According to PET-OMAD-S (machine-learned potential), a neutral Sn interstitial in SnGe$_2$Sb$_6$S$_3$Te$_9$ (space group No. 8) (42-atom supercell, elemental reference states) (remark: doubtful: it includes the strain energy of another functional's geometry) has a ΔE$_f$ of 0.45 eV. According to DFT (PBE), Cu3Au-type AuAg$_3$ has a mean atomic volume of 17.8 Å³ per atom. At the DFT (PBE) level, a (110) thin film of sodium chloride (thickness of about 8 Å, with substitution of the outermost Na by Ag) shows a ⟨d$_{NN}$⟩ of 2.682 Å, a vertical distance between the top and bottom atoms of 6.088 Å and a distance from a substituted site to the nearest host atom in the film of 2.662 Å. At the PBE+D3 level, a 2D slab of Sb$_2$Se$_2$Te (space group No. 160) (3 ML) (remark: doubtful) shows an ionization energy of 5.48 eV. According to DFT (PBE), lithium nickel oxide(001) (space group No. 141) (8.3 Å thick film) has a work function Φ of 4.90 eV. According to DFT (PBE), niobium diarsenide(100) (space group No. 12) (12.3 Å thick film) has a ⟨d$_{NN}$⟩ of 2.639 Å, a film thickness t from the outermost nuclear positions of 10.68 Å and a separation of the closest pair of atoms of 2.573 Å. According to DFT (PBE), the (11-20) surface of RbLaO2 (space group R-3m) (7.5 Å film) has an ionization energy of 3.22 eV. At the MS2 level, a neutral Si-site vacancy in CoNi$_3$Si$_8$ (cobalt nickel silicide) (space group No. 221) (simulation box of 24 atoms) shows a D(E) averaged from about 0.4 eV below to about 0.4 eV above E$_F$ of 0.254 states/eV per atom. At the DFT (PBEsol) level, a S substitutional on N (site 3 of 4) in GeSi$_2$N$_4$ (space group No. 11) (1 out of 16) (remark: doubtful) shows a lattice constant c of 7.848 Å and a mean dopant-site bond length (CN = 3) of 2.209 Å. At the DFT-LDA level, a neutral Si interstitial in palladium silicide (space group No. 139) (+1.5% biaxial strain in the (001) plane, 24-atom supercell) shows a D(E) averaged from about 0.4 eV below to about 0.4 eV above E$_F$ of 0.469 states/eV per atom. At the PET-OMAD-S+D3(BJ) (machine-learned potential) level, B4AsN3 (space group P-43m) shows a mean atomic volume of 7.6 Å³ per atom. According to DFT-LDA, the (100) surface of NaZnSb (space group P4/nmm) (4.4 Å film) has a surface energy of 0.56 J m-2. At the DFT (PBEsol) level, a Fe substitutional on Ir in Ir-Zn compound Ir$_2$Zn$_{11}$ (space group No. 217) (1 out of 4) shows a lattice parameter along the a axis of 8.954 Å, a mean dopant-site bond length (CN = 12) of 2.587 Å and a relative change in volume per atom of -1.176 %. At the PET-MAD-S 1.6 (machine-learned potential) level, C54 titanium disilicide(100) (7.1 Å thick film) shows a surface energy of 2.17 J m-2. At the DFT (PBE) level, a W substitutional on vanadium in VMoB$_4$ (vanadium molybdenum boride) (space group No. 47) (1 out of 4) shows a D(E) averaged from about 0.4 eV below to about 0.4 eV above E$_F$ of 0.465 states/eV per atom. At the DFT (PBEsol) level, an As substitutional on Ge in Ru$_3$LaGeSi (space group No. 188) (x_As = 25%) (remark: doubtful: the cell's symmetry or starting geometry may have kept it from a lower structure) shows a D(E) averaged from about 0.4 eV below to about 0.4 eV above E$_F$ of 0.831 states/eV per atom. At the DFT (PBEsol) level, LiY3S3TeSe (space group P-6) shows a mean atomic volume of 35.5 Å³ per atom. At the PBE+D3(BJ) level, CuPt-ordered Ga$_2$AsSb(11$\bar{2}$0) (space group No. 160) (8.3 Å thick film) shows an ionization energy of 4.69 eV. At the LAK level, a Bi substitutional on S in rock-salt cadmium sulfide (1 out of 16) (remark: doubtful: the moment doesn't fit the electron count, so bands are partly filled on this k-mesh) shows a calculated largest energy gap near the Fermi level of 0.366 eV and a calculated highest occupied to lowest unoccupied eigenvalue gap of 0.000 eV. As measured, undoped CdS (P63mc) has a band gap of 2.4 eV (bulk). At the DFT (PBEsol) level, the (11-20) surface of CoPd (space group P-6m2) (7.9 Å film) shows a work function Φ of 4.71 eV. At the HSE03 level, a 2D slab of TiCdBrCl$_5$ shows a conduction band minimum below the vacuum level of 5.35 eV. According to DFT (r2SCAN), Al$_5$InN$_6$ (aluminum indium nitride) (space group No. 12) has a mean Al–neighbor distance (6 nearest neighbors) of 2.071 Å. At the LDA+U level, LiSbSn$_2$O$_6$ (space group No. 146) shows a harmonic mean of the directional hole effective masses of 1.456 m0. According to PBE+D3(BJ), WTeSe (space group No. 6) has a mean atomic volume of 22.5 Å³ per atom. According to revTPSS, a Zr substitutional on Sr in B2 CdSr (x_Zr = 12.5%) has a D(E) averaged from about 0.4 eV below to about 0.4 eV above E$_F$ of 0.730 states/eV per atom. According to DFT-LDA, a neutral W-on-Ba antisite defect in Ba$_2$SrWO$_6$ (barium strontium tungsten oxide) (space group No. 148) (simulation box of 30 atoms) has a total spin magnetic moment of the cell of 2 Bohr magnetons and a maximum site-projected spin moment of 0.779 Bohr magnetons. At the DFT (r2SCAN) level, TaPO(010) (space group No. 14) (8.5 Å thick film) shows a work function Φ of 4.54 eV. At the DFT (PBEsol) level, YLu$_3$O$_6$ (yttrium lutetium oxide) (space group No. 146) shows a B$_0$ of 158 GPa. According to DFT-LDA, a sheet of Ge2C3 (space group R3m) (2 layers) (remark: doubtful) has a work function Φ of 4.74 eV. At the DFT (PBE) level, hafnium nitride(11$\bar{2}$0) (space group No. 186) (3.5 Å thick film) (remark: doubtful) shows a work function Φ of 3.55 eV. When HfN (Fm-3m) is measured, the work function is 3.7 eV. At the DFT (PBEsol) level, the (010) surface of GeSiO4 (space group Cmmm) (9.3 Å film) shows an ionization energy of 7.61 eV. According to DFT-LDA, PtTe2 (space group P-3m1) has a D(E) averaged from about 0.4 eV below to about 0.4 eV above E$_F$ of 0.384 states/eV per atom.